We ran r2SCAN on Cu4NaP3 (R-3m) and found that its lowest optical phonon at the zone centre (negative if imaginary) is 68.88 cm⁻¹. We ran PET-MAD-S 1.6 (machine-learned potential) on Be3Mg3Se4Te2 (P3m1) (lattice parameters set to Cd3Be3Se4Te2 values) and found that its lowest optical phonon at the zone centre (negative if imaginary) is 32.14 cm⁻¹. When MgN2Zr (R-3m) (-3% (0001) biaxial strain) is calculated with PBEsol, the lowest optical phonon at the zone centre (negative if imaginary) is 177.6 cm⁻¹, the mean lattice thermal conductivity at 300 K is 26.33 W/(m K), the lattice thermal conductivity across the c axis at 300 K is 30.99 W/(m K) and the mean lattice thermal conductivity at 300 K with a single isotope of each element is 27.96 W/(m K). When CaO3Sr2 (P-3m1) (+0.5% (0001) biaxial strain) is calculated with PET-OMat-S (machine-learned potential), the lowest optical phonon at the zone centre (negative if imaginary) is 92.71 cm⁻¹, the mean lattice thermal conductivity at 300 K is 5.598 W/(m K), the lattice thermal conductivity across the c axis at 300 K is 5.482 W/(m K), the lattice thermal conductivity along the c axis at 300 K is 5.827 W/(m K) and the mean lattice thermal conductivity at 300 K with a single isotope of each element is 5.613 W/(m K).